First-principles data

A neutral Al-on-Ga antisite (next to 4 N) in Ga2Al6N7P in P3m1 (48-atom cell) was studied in DFT (PBEsol), where its DOS near EF (about ±0.4 eV) equals 0.079 states/eV per atom.
Within r2SCAN meta-GGA, a substitutional Si impurity at the In site in tetragonal Ag5ZnIn in P4/mmm (1 in 4) is found to have a DOS near EF (about ±0.4 eV) of 0.320 states/eV per atom.
Within r2SCAN meta-GGA, Mn3Rh2Se8 in C2/m (remark: not the ground state) is found to have a DOS near EF (about ±0.4 eV) of 0.251 states/eV per atom, a spin polarization around the Fermi energy of 55.44 % and a maximum atom-resolved spin moment of 4.461 Bohr magnetons.
A substitutional Zr impurity at the Ba site in orthorhombic BaAg2In2 in Cmme (1 in 6) was studied in DFT (PBEsol), where its DOS near EF (about ±0.4 eV) equals 0.608 states/eV per atom.
Within r2SCAN+SOC, a substitutional Au impurity at the Ag site in cubic Ca2AgIn in Fm-3m (1 in 8) is found to have a DOS near EF (about ±0.4 eV) of 0.585 states/eV per atom.
trigonal Sr6ZnBi2 in P31m was studied in MVS, where its DOS near EF (about ±0.4 eV) equals 0.638 states/eV per atom.
Within rev-vdW-DF2, Sc5Ge3 in P63/mcm is found to have a DOS near EF (about ±0.4 eV) of 0.685 states/eV per atom.
SrMgAu in Pnma was studied in r2SCAN meta-GGA, where its DOS near EF (about ±0.4 eV) equals 0.513 states/eV per atom.